Computed values

Crystal & Space group & Case & Method & Remark & Result \\
\hline
hexagonal indium(III) phosphide & #186 & prismatic-plane stacking fault on (11-20), displacement vector 1/2[1-101], one fault every 29 Å & r2SCAN & not checked against measurements; a shift away from the gap comes only from the repetition & calculated bandgap narrowing 0.048 eV; VBM shift relative to the perfect crystal 0.055 eV; conduction band minimum relative to that of the pristine bulk 0.007 eV \\
acac* → CH$_3$C(O)CHC(CH$_2$)O* + H* step on the Al/Co-terminated (110) facet of CoAl & - & acac: acetylacetonate & rev-vdW-DF2 & not checked against measurements & ΔE$_r$ (each adsorbed species calculated separately) -0.35 eV \\
zinc-blende ZnS & F-43m & F migration by the interstitial mechanism, path: the lowest for long-range travel, charge -1 & r2SCAN & not checked against measurements & migration energy E$_m$ at ΔV/V$_0$ = -1.5% (hydrostatic) 1.332 eV; migration energy E$_m$ at ΔV/V$_0$ = +1.5% (hydrostatic) 1.365 eV; activation energy for migration in the most favorable orientation, (001) biaxial strain of -2% 1.268 eV; activation energy for migration in the most favorable orientation, (001) biaxial strain of +2% 1.287 eV; migration energy at -1% strain under uniaxial stress along [110], most favorable orientation 1.318 eV; migration energy at +1% strain under uniaxial stress along [110], most favorable orientation 1.298 eV \\
OH-covered a-SiO$_2$ with 4.1 OH nm⁻² & - & reaction O-H* + O-AlEt2* → (O)2AlEt* + C2H6 (later ligand exchange; following O-H* + AlEt3 → O-AlEt2* + C2H6; the grafted Al is bonded to one O and one OH of the surface), 1.45 nm² surface cell & transition-state theory on r2SCAN+rVV10 & this method missed its lab check on barriers; a higher saddle may lie on the way; one patch of a glass that a learned potential made & log10[k(100 °C)/s⁻¹] 5.7; log10[k(200 °C)/s⁻¹] 7.1; log10[k(300 °C)/s⁻¹] 7.9; log10[k(400 °C)/s⁻¹] 8.6 \\